We ran DFT-PBEsol on the Σ7(321)[-111] symmetric tilt GB of CsCl-type NiAl with Ti replacing Ni (boundary loaded with 1.09 solute atoms per nm²) (remark: not checked against measurements) and found that its segregation energy at the most favorable site relative to the corresponding bulk NiAl site, negative if segregating is -1.13 eV.